Calculated properties

YCr2Si2 [I4/mmm], double counting: fixed, bands: pbesol, kelvin: 600 / PBEsol+DMFT at 600 K with a fixed double counting, paramagnetic / charge gap of the paramagnetic DMFT solution: 0.0 eV / local magnetic moment at long times in dynamical mean-field theory: 2.72 Bohr magnetons / instantaneous local moment (DFT+DMFT): 3.21 Bohr magnetons